Simulation summary

- aqueous conversion of [V(C2H4O2)(OH)(H2O)4]²⁺ (octahedral, triplet, ligand bound by 1 carboxyl O, protonated at carboxyl O) to [V(C2H3O2)(H2O)6]²⁺ (capped trigonal prismatic, triplet, ligand bound by 1 carboxyl O), balanced by liquid water; ligand, in any protonation state: acetate: PBE0-D3(BJ)/SMD//B3LYP-D4 with no outer waters (remark: not checked against measurements) standard Gibbs energy difference (products − reactants) at 25 °C 44.7 kJ mol⁻¹